r2SCAN+rVV10 predicts that an MFM capacitor of tetragonal (P4mm) PbZr$_{0.5}$Ti$_{0.5}$O$_{3}$ (001) with its TiN(001) top and bottom electrodes shorted (17 cation planes thick, ending in PbO, ordered alloy, rock-salt TiN strained to fit the film, abrupt single-domain model) (remark: not checked against measurements; the electrode is strained by up to 5.5%) has a mid-film ε$_{⊥}$ (vs. bulk clamped to the film's in-plane lattice) of 0.5 %.